Formula & Symmetry & Theory & Result \\
\hline
IrNiGe & P4/nmm & LDA & N(E) within ~0.2 eV of E$_{F}$ 0.906 states/eV per atom \\
trigonal PbHgSnS$_{3}$ & P3m1, #156 & PET-OMat-S (machine-learned potential) & elastic stiffness constant C$_{11}$ 42.87 GPa; elastic stiffness constant C$_{12}$ 55.84 GPa; elastic stiffness constant C$_{13}$ 24.37 GPa; elastic stiffness constant C$_{33}$ 43.58 GPa; elastic stiffness constant C$_{44}$ -25.94 GPa \\